First-principles data

At the r²SCAN molecular dynamics level, one impact of a neutral 8 eV He atom on bare W(100) (incident along the normal, on a line that passes 0.70 Å from W at the top and 1.57 Å from W 1.5 Å below the top, slab at 0 K, depths below the host's highest atom, negative above it) (remark: one trajectory, not a mean) shows a distance between the projectile and the closest atom at time 19.9 fs of 2.02 Å, a distance between the projectile and the closest atom at time 23.6 fs of 2.35 Å, a distance between the projectile and the closest atom at time 30.6 fs of 2.52 Å, a distance between the projectile and the closest atom at time 37.5 fs of 3.28 Å, a distance between the projectile and the closest atom at time 44.3 fs of 3.61 Å and a distance between the projectile and the closest atom at time 51.1 fs of 3.93 Å.
According to r²SCAN molecular dynamics, one impact of a neutral 4 eV Xe atom on clean Pt(111) surface (incident angle 45° (0° = normal), undeflected path 1.71 Å from one Pt and 0.47 Å from a second, both in the top layer, sample at 0 K, depths referenced to the topmost host atom, negative outward) (remark: one trajectory, not a mean) has a distance between the projectile and the closest atom at time 142.2 fs of 2.33 Å, a distance between the projectile and the closest atom at time 172.2 fs of 2.60 Å, a distance between the projectile and the closest atom at time 244.2 fs of 2.89 Å, a distance between the projectile and the closest atom at time 304.2 fs of 3.49 Å, a distance between the projectile and the closest atom at time 364.2 fs of 4.23 Å and a distance between the projectile and the closest atom at time 430.2 fs of 4.73 Å.